- CoPd3 (space group R-3m): DFT-PBEsol V/N 13.7 Å3/atom
- Cd5S3SeTe (space group Imm2): r2SCAN+SOC (remark: doubtful: it includes the strain energy of another functional's geometry) enthalpy of formation -0.74 eV/atom
- Ba4Sr3CaBi4 (space group I-42m): DFT-HSE06 V/N 42.2 Å3/atom
- Ta3Nb4C2N5 (space group P3m1), S substituting for N (site 1 of 5), 20% S: DFT-PBEsol average DOS within approximately ±0.4 eV of the Fermi level 0.358 states/eV per atom
- Zr4PtSi (space group P4/mcc), tantalum substituting for zirconium (Ta(Zr)), 6.25% Ta: DFT-PBEsol average DOS within approximately ±0.4 eV of the Fermi level 0.960 states/eV per atom
- W2C, (11-20) film, about 10 Å thick, with Mo for the outermost W: SG4 work function Φ 3.38 eV
- Ba3Ir4Ge4 (space group I-42m), cobalt substituting for iridium (Co(Ir)), 1 in 12: r2SCAN+rVV10 average DOS within approximately ±0.4 eV of the Fermi level 0.531 states/eV per atom
- Zr2RuZn3 (space group R-3m), neutral zirconium on the zinc site (Zr(Zn)), 24-atom cell: DFT-PBEsol average DOS within approximately ±0.4 eV of the Fermi level 0.834 states/eV per atom
- AgAuCu2F12 (space group C2): DFT-r2SCAN mean nearest-neighbour (NN) distance of gold for a coordination number of 6 2.033 Å
- Fe6Cr2MoMn3 (space group Immm): DFT-PBEsol magnetic moment per atom 1.21 Bohr magnetons per atom
- La6RhSb2 (space group P31m), tin substituting for antimony (Sn(Sb)), 1 in 6: DFT-r2SCAN (remark: doubtful: it includes the strain energy of another functional's geometry) ΔE_sub 1.00 eV
- BaMgAuSiGe (space group C222_1): PET-MAD-S 1.6 (machine-learned potential) v_t (polycrystal) 2.458 km/s, Debye characteristic temperature from elastic data 286.5 K
- CdHg5SeTe5 (space group P1): DFT-r2SCAN cell length a 4.599 Å, length of lattice vector b 7.974 Å, c-axis lattice parameter 12.18 Å
- Al2Si2O7, film with its surfaces parallel to the (010) planes, about 12 Å thick (on the ordered crystal's own axes), with Sc for the outermost Al: DFT-HSE06 conduction band minimum below the vacuum level 1.22 eV
- K2GeCl6 (space group I4/m): DFT-r2SCAN (remark: doubtful: the result may have an error that comes from the set-up or the analysis) computed widest band gap in the vicinity of the Fermi level 2.919 eV
- WRu3 (space group I4/mmm), (100)-oriented surface, 9.5 Å film: MACE-MPA-0 (machine-learned potential) γ_surf 3.00 J m-2
- ZnGa2Se4 (space group Fd-3m): DFT-r2SCAN Hill shear modulus 30.73 GPa, VRH-averaged elastic modulus E 80.95 GPa, C11 92.28 GPa, C12 64.55 GPa, C44 51.93 GPa, ν_H 0.317
- MoAl (space group Fd-3m), (001) surface, 4.6 Å film: TM average DOS within approximately ±0.2 eV of the Fermi level 0.981 states/eV per atom
- Na3MoCl6 (space group P-31c): DFT-r2SCAN maximum spin magnetic moment on a single atom 2.292 μB
- InAl2As3 (space group Pmn2_1): r2SCAN+rVV10 CBM effective mass 0.33 m_0
- HfTa2Nb2C5 (space group R-3m), W substituting for Ta, 1 in 8: DFT-r2SCAN average DOS within approximately ±0.4 eV of the Fermi level 0.276 states/eV per atom
- PtGaGe (space group F-43m), (110)-oriented surface, 4.2 Å film: v2-sregTM average DOS within approximately ±0.2 eV of the Fermi level 0.386 states/eV per atom
- Ru6Pt (space group C2/m), (100)-oriented surface, 8.8 Å film: DFT-HSE06 (remark: doubtful: it includes the strain energy of another functional's geometry) γ_surf 2.92 J m-2
- CaPd2InGa (space group P4/nmm), (100)-oriented surface, 4.3 Å film: DFT-r2SCAN average distance from each atom to its closest neighbor 2.596 Å, slab thickness between the outermost nuclei 2.683 Å, minimum atomic pair distance r_min 2.476 Å